Computed values

Calculations on substitutional Ge on the Si site in wurtz-kesterite ZnCu2SiS4 (1 in 4) with DFT-LDA (remark: doubtful: it includes the strain energy of another functional's geometry) yield a substitution energy of 0.92 eV.
With hybrid DFT (HSE06), we obtain for In substituting for Al (next to 12 Al) in Cu2Al5 (R-3m) (1 in 35) a substitution energy of 0.82 eV.
With DFT (r2SCAN), we obtain for Cu substituting for Pt in Zr4PtAg (P4/mmm) (1 in 4) a substitution energy of 1.93 eV.
With r2SCAN+D3(BJ)+SOC, we obtain for substitutional Ag on the Pd site (site 4 of 4) in AuPd8Y3 (Cm) (1 in 24) (remark: doubtful: it includes the strain energy of another functional's geometry) a substitution energy of 0.62 eV.
Calculations on Be substituting for Pd (site 2 of 2) in D022 TaPd3 (I4/mmm) (1 in 27) with PET-OMat-S (machine-learned potential) yield a substitution energy of 0.97 eV.
Calculations on substitutional Al on the Zn site (site 3 of 5) in Zn7AgBa2 (P-4m2) (1 in 28) with DFT (r2SCAN) yield a substitution energy of -0.15 eV.
Calculations on Zr substituting for Ta (site 1 of 2) in Ta4SnC2As (P-6m2) (1 in 16) with PET-OMat-S (machine-learned potential) yield a substitution energy of -0.94 eV.
With LAK, we obtain for Al substituting for B in hR24-WB3 (R-3m) (1 in 24) (remark: doubtful: it includes the strain energy of another functional's geometry) a substitution energy of 3.88 eV.